Simulation summary

With r2SCAN, we obtain for Bi1 La4 Mg4 O2 Sb3 (Amm2) a bulk modulus of 70 GPa.
Calculations on ordered In0.6Al0.4P0.4As0.6 (Imm2) with PBEsol yield a mean electron effective mass of 0.06 electron masses.
With evGW0@r2SCAN, we obtain for As7 B3 Ga4 (R3m) (-2% (0001) biaxial strain) a computed smallest direct gap of 1.265 eV.
Calculations on manganese germanide (Mn2Ge) (P-62m) with PBEsol yield a lattice constant a of 6.435 Å, a lattice constant c of 3.327 Å, a density of 7.619 g/cm³ and a mean distance to the nearest neighbour of 2.445 Å.
With PBEsol, we obtain for scandium palladium germanide (ScPd5Ge2) (Immm) (fixed YPd5Ge2 cell) a density of states within about 0.2 eV of the Fermi level of 0.482 states/eV per atom.
Calculations on ordered In0.4Ga0.6As0.4Sb0.6 (Imm2) with SevenNet-0 (machine-learned potential) yield an elastic Debye temperature of 190.4 K.
Calculations on cubic SrTiO3 (under +3% shear between [001] and [110]) with HSE06+BSE yield a reflectance at 589 nm of 19.02 % and a refractive index at 589 nm of 2.547. When unstrained SrTiO3 (cubic perovskite, Pm-3m) is measured, the refractive index is 2.38 (at 633 nm, 298 K).
With r2SCAN+rVV10+SOC, we obtain for the Sr-In-Zn compound SrIn6Zn4 (P-6m2) a computed band gap of 0.00 eV.
With r2SCAN+D3(BJ)-ATM, we obtain for Pd5Ag (C2/m) (-2% biaxial strain in the (001) plane) a volume of 14.8 Å³ per atom.
Calculations on the Ti-Nb-W-Al compound TiNb3W3Al (R3) (uniaxial strain ε = +0.75% along [11-20]) with HSE06 yield a density of states within about 0.2 eV of the Fermi level of 0.392 states/eV per atom, an energy relative to the unstrained cell of 0.806 meV/atom and a uniaxial stress, positive in tension of 2.077 GPa.
Calculations on Na2NiSnO4 (P2/m) (spins 120° spiral) with HSE06 yield a computed band gap of 3.20 eV.
With PBEsol, we obtain for the Co-Pt-Ni compound Co6PtNi (C2/m) (uniaxial strain ε = -1.2% along [100]) a density of states within about 0.2 eV of the Fermi level of 1.035 states/eV per atom, a spin polarisation near the Fermi level of -68.55 %, a largest spin moment on one atom of 1.735 μB, an energy relative to the unstrained cell of 1.209 meV/atom and a uniaxial stress, positive in tension of -3.211 GPa.